Compound & Symmetry & Theory & Remark & ΔH$_f$ [eV atom⁻¹] \\
\hline
Pt2TeSSe2 & C2/m & HSE06+D3(BJ) & doubtful: it relaxed to a cell whose proportions differ from the given one's by over 8% & -0.4 \\
monoclinic Lu$_3$GaSiGe$_3$O$_{14}$ & C2/m & DFT-r2SCAN & - & -2.7 \\